DFT results

compound & space group & case & theory & remark & dissociative adsorption energy of H$_2$ with fragments on neighboring sites, relaxed and evaluated with a machine-learned potential [eV] \\
\hline
orthorhombic Ca$_2$MgPd$_2$ intermetallic & Immm, No. 71 & (112) slab & PET-MAD, on structures that it relaxed and DFT didn't & on (112), next to Ca, Mg and Pd & -0.55 \\
orthorhombic Lu$_2$Ni$_2$In intermetallic & Cmmm, No. 65 & (010) slab & PET-MAD, on structures that it relaxed and DFT didn't & on the Lu side of (010), next to Lu and Ni & -1.96 \\